First-principles data

compound  space group  system  functional  effective mass of electrons [m_e]
alpha-lithium aluminium oxide  No. 166  under 12 GPa pressure  GGA-PBE  0.55